Task: estimate the r2SCAN+rVV10 result for bis(tert-butylimido)bis(dimethylamido)molybdenum adsorbed on bare TiN(100) slab (surface cell area 1.78 nm²) (remark: not checked against measurements).
Answer: molecular adsorption energy (negative if bound) -4.38 eV

Task: estimate the optB88-vdW//r2SCAN+rVV10 result for tetrakis(ethylmethylamido)hafnium adsorbed on a full inhibitor layer of aniline (bound by aniline → C6H6N* + ½ H2; 2.0 per nm²), less one molecule per cell, on clean W(110) (surface cell area 1.48 nm²) (remark: not checked against measurements).
Answer: molecular adsorption energy (negative if bound) -1.61 eV

Task: estimate the optB88-vdW//r2SCAN+rVV10 result for (1-ethyl-1,4-cyclohexadiene)(ethylbenzene)ruthenium adsorbed on a full inhibitor layer of ethanol (bound by EtOH → C2H5O* + ½ H2; 5.7 per nm²), less one molecule per cell, on clean Ru(0001) (surface cell area 1.57 nm²) (remark: not checked against measurements; the inhibitors move aside, over an unknown barrier).
Answer: molecular adsorption energy (negative if bound) -0.87 eV

Q: What does r2SCAN+rVV10 give for SiH2Cl2 adsorbed on amorphous Al2O3 with 7.2 OH per nm² (1.11 nm² cell) (remark: not checked against measurements; includes a surface proton's move; one patch of a glass that a learned potential made; the slab has a lower form)?
A: The molecular adsorption energy (negative if bound) is -1.11 eV.

Task: estimate the optB88-vdW//r2SCAN+rVV10 result for HfCl4 adsorbed on clean Cu(100) (surface cell area 1.01 nm²) (remark: not checked against measurements).
Answer: molecular adsorption energy (negative if bound) -1.16 eV

Task: estimate the r2SCAN+rVV10 result for bis(cyclopentadienyl)dihydridomolybdenum adsorbed on a full inhibitor layer of aniline (bound by aniline → C6H6N* + ½ H2; 2.6 per nm²) on bare Mo(110) (1.54 nm² cell) (remark: not checked against measurements).
Answer: molecular adsorption energy (negative if bound) -0.77 eV

Q: What does ωB97M-V//r2SCAN+rVV10 give for HfI4 adsorbed on a full inhibitor layer of acetic acid (bound by AcOH + OH* → C2H3O2* + H2O; 3.4 per nm²) on amorphous SiO2 with 4.1 OH per nm² (1.45 nm² cell) (remark: not checked against measurements; one patch of a glass that a learned potential made; the slab has a lower form)?
A: The molecular adsorption energy (negative if bound) is -1.71 eV.

Task: estimate the HSE06-D3(BJ)//r2SCAN+rVV10 result for methylsilane adsorbed on Si0.5Ge0.5(100)-(2×1):Cl (1 Cl per dimer atom) (surface cell area 1.22 nm²) (remark: not checked against measurements; one random arrangement of the alloy).
Answer: molecular adsorption energy (negative if bound) -0.23 eV

Q: What does ωB97M-V//r2SCAN+rVV10 give for tricarbonyl(trimethylenemethane)ruthenium adsorbed on a full inhibitor layer of acetylacetone (enol) (bound by Hacac + OH* → C5H7O2* + H2O; 2.0 per nm²) on a-TiO2 (4.1 OH/nm²) (surface cell area 1.46 nm²) (remark: not checked against measurements; one patch of a glass that a learned potential made)?
A: The molecular adsorption energy (negative if bound) is -0.88 eV.

Q: What does optB88-vdW//r2SCAN+rVV10 give for bis(ethylcyclopentadienyl)ruthenium adsorbed on a full inhibitor layer of trimethoxy(propyl)silane (bound by Si(nPr)(OMe)3 + H* → SiC5H13O2* + CH4O; 1.6 per nm²) on a-Ta2O5 (4.7 OH/nm²) (surface cell area 1.27 nm²) (remark: not checked against measurements; one patch of a glass that a learned potential made; the slab has a lower form)?
A: The molecular adsorption energy (negative if bound) is -1.22 eV.

Q: What does rev-vdW-DF2//r2SCAN+rVV10 give for HfCl4 adsorbed on a full inhibitor layer of 3-hexyne (bound by hexyne + H* → C6H11*; 2.5 per nm²), less one molecule per cell, on a-HfO2 (6.7 OH/nm²) (surface cell area 1.19 nm²) (remark: not checked against measurements; one patch of a glass that a learned potential made)?
A: The molecular adsorption energy (negative if bound) is -1.43 eV.

Task: estimate the optB88-vdW//r2SCAN+rVV10 result for H2O adsorbed on a full inhibitor layer of bis(dimethylamino)dimethylsilane (bound by SiMe2(NMe2)2 + H* → SiC4H12N* + C2H7N; 2.0 per nm²) on β-Si3N4(0001) with 6.0 OH/nm² and 6.0 NH/nm² (surface cell area 1.50 nm²) (remark: r2SCAN+rVV10 missed its lab check on layers' densities and losses; the slab has a lower form).
Answer: molecular adsorption energy (negative if bound) -0.40 eV